Calculated properties

Compound; System; Method; Remark; Core-level Sb 3d5/2 binding energy (from the vacuum level of the adsorbate-free surface, calibrated to one measured line) [eV]
α-cristobalite SiO₂(101) surface with 4.9 single silanol groups per nm²; "Sb atom (in BrHOSb; bonded to O and Br, and to O of the surface) of the adsorbed product of the step O-SbBr2* + H2O → O-SbBr(OH)* + HBr (earlier: SbBr3 binds at O-H and loses Br as HBr), coverage 0.61 × 10¹⁴ cm⁻²"; r2SCAN ΔSCF on r2SCAN+rVV10 geometries; "its lab check passed, but had no case like this; its calibration, in a metal, may not carry over; the product may have lower forms; less sure, as electrons probably drifted into a level that the hole pulls down"; 537.05